Computed values

When the (001) surface of Hf$_{2}$Pt$_{3}$ (I4/mmm) (14.6-Å-thick slab) is calculated with r2SCAN (remark: doubtful), the D(E) averaged from about 0.2 eV below to about 0.2 eV above E$_{F}$ is 0.772 states/eV per atom.